| compound | space group | functional | surface energy [J/m2] |
|---|---|---|---|
| (2-1-13)-oriented MnCo3Si4 surface | R3 | r²SCAN | 2.07 |